Calculated properties

- hydrogen interstitial close to the amorphous HfO2/amorphous SiO2 interface, within amorphous SiO2, 3.4 Å off interface 1, attached to 1 O in charge state q = +1, to 1 Si in charge state q = -1: hybrid DFT (HSE06) (remark: one site in one model; this method missed its lab check) trap energy ET − EV for the +1/-1 transition, with respect to the a-HfO2 valence band 3.68 eV, trap level (+1/-1) below EC of a-HfO2 1.88 eV, trap energy ET − EV for the +1/-1 transition, with respect to the a-SiO2 valence band 4.47 eV, trap level (+1/-1) below EC of a-SiO2 3.01 eV